First-principles data

Calculations on ordered Sc$_{0.5}$Al$_{0.5}$N (R$\bar{3}$m) ((10$\bar{1}$0) plane strained biaxially by -1%) with rev-vdW-DF2 yield an average volume per atom of 9.8 Å^3/atom.

Calculations on TaNbCN (C2) with DFT (PBE) yield an average volume per atom of 11.2 Å^3/atom.